DFT results

compound  case  functional  smallest bonded Cu–Cu distance [Å]  longest Cu–Cu bond length [Å]  surface–adsorbate Cu–Cl bond length [Å]  surface–adsorbate Cu–Mo bond length [Å]
adsorbate-free Cu(111)  surface Cu atom (bonded to 9 Cu, and to Cl and Mo of the adsorbate; 0.1 Å above the adsorbate-free surface's top heavy atom; one of 2 alike) beside intact adsorbed MoCl5, at a coverage of 1.14/nm²  r2SCAN+rVV10  2.50  2.56  2.33  2.97